hybrid DFT (HSE06) run on tetragonal AuTi₂ (I4/mmm), (001) facet, 11.1 Å thin film finished: calculated band gap = 0.00 eV
hybrid DFT (HSE06) run on trigonal Cu₃Ni₄Co (P3m1) finished: calculated band gap = 0.00 eV
mBEEF run on ZrTiMoPd (F-43m) finished: calculated band gap = 0.00 eV
HSEsol run on tetragonal Ga₂GeTe (I4̄2d) finished: calculated band gap = 0.94 eV
hybrid DFT (HSE06) run on tetragonal PdPtCo₂ (P4/mmm), (110) facet, 7.5 Å thin film finished: calculated band gap = 0.00 eV
DFT (r2SCAN) run on rhombohedral Sn₄AgAu₂ (R3̄m), (101̄1) facet, 7.8 Å thin film finished: calculated band gap = 0.00 eV
r2SCAN+rVV10 run on AuCrTe2 (R-3m), (11-20) surface, 3.9 Å film finished: calculated band gap = 0.00 eV
v2-sregTM run on Sr3Al2SnGe (Imm2), (100) surface, 4.3 Å film finished: calculated band gap = 0.00 eV